cubic Cs2SBrF6 (Fm-3m, cubic) / r²SCAN / density ρ 3.804 g/cc / average nearest-neighbor distance ⟨dNN⟩ 2.219 Å / cell parameter a 9.505 Å / average nearest-neighbor distance at the 6-coordinate S site 1.768 Å
δ′-NbN (P63/mmc) / PBEsol / density ρ 8.516 g/cc / average nearest-neighbor distance ⟨dNN⟩ 2.193 Å / cell parameter a 2.958 Å / lattice constant c 5.504 Å / average nearest-neighbor distance at the 6-coordinate Nb site 2.193 Å; vs measured: a = 2.968, c = 5.549 Å (δ', anti-NiAs type, 298 K); NbN (δ, cubic, B1 (rock-salt), Fm-3m): density = 8.47 g/cm³ (calculated from X-ray lattice constants)
orthorhombic In2WB2 (Imm2, orthorhombic) / PBEsol / density ρ 9.381 g/cc / average nearest-neighbor distance ⟨dNN⟩ 2.105 Å / cell parameter a 3.275 Å / length of lattice vector b 8.634 Å / lattice constant c 5.448 Å / average nearest-neighbor distance at the 7-coordinate In site 2.782 Å
hexagonal bismuth diselenide (BiSe2) (P6_3/mmc, hexagonal) / PBE+D3(BJ) / density ρ 7.584 g/cc / average nearest-neighbor distance ⟨dNN⟩ 2.931 Å / cell parameter a 3.992 Å / lattice constant c 11.64 Å / shortest interatomic distance involving Bi 2.931 Å
tetragonal lithium metathioborate (LiBS2) (I-42d, tetragonal) / PBE / density ρ 2.270 g/cc / average nearest-neighbor distance ⟨dNN⟩ 2.067 Å / cell parameter a 5.390 Å / lattice constant c 8.246 Å / average nearest-neighbor distance at the 4-coordinate Li site 2.433 Å
tetragonal AgInCu (I4mm, tetragonal) / rev-vdW-DF2 / density ρ 9.254 g/cc / average nearest-neighbor distance ⟨dNN⟩ 2.762 Å / cell parameter a 3.367 Å / lattice constant c 9.063 Å / average nearest-neighbor distance at the 13-coordinate Ag site 2.980 Å
triclinic Mo3W (P-1, triclinic) / PBEsol / density ρ 12.72 g/cc / average nearest-neighbor distance ⟨dNN⟩ 2.710 Å / cell parameter a 5.199 Å / length of lattice vector b 5.200 Å / lattice constant c 5.427 Å
Ge3Sn (P-4m2) / PBE / density ρ 5.199 g/cc / average nearest-neighbor distance ⟨dNN⟩ 2.566 Å / cell parameter a 4.231 Å / lattice constant c 6.007 Å / average nearest-neighbor distance at the 4-coordinate Sn site 2.654 Å
BiSb (R3m) / r²SCAN / density ρ 8.031 g/cc / average nearest-neighbor distance ⟨dNN⟩ 3.002 Å / cell parameter a 4.449 Å / lattice constant c 11.97 Å / shortest interatomic distance involving Bi 3.002 Å; vs measured: BiSb (R-3m): density = 8.392 g/cm³ (284.15 K, specific gravity of Bi-Sb alloy)
triclinic SnInScSiO7 (P1, triclinic) / PBEsol / density ρ 4.815 g/cc / average nearest-neighbor distance ⟨dNN⟩ 1.828 Å / cell parameter a 5.118 Å / length of lattice vector b 5.481 Å / lattice constant c 5.489 Å / average nearest-neighbor distance at the 4-coordinate Sn site 1.964 Å
tetragonal TaBiPb2O6 (I4/m, tetragonal) / LDA / density ρ 10.32 g/cc / average nearest-neighbor distance ⟨dNN⟩ 2.132 Å / cell parameter a 5.822 Å / lattice constant c 8.544 Å / average nearest-neighbor distance at the 4-coordinate Pb site 2.580 Å
hexagonal WNbC2 (P-6m2, hexagonal) / PBEsol / density ρ 10.11 g/cc / average nearest-neighbor distance ⟨dNN⟩ 2.098 Å / cell parameter a 3.634 Å / lattice constant c 4.322 Å / average nearest-neighbor distance at the 4-coordinate Nb site 2.114 Å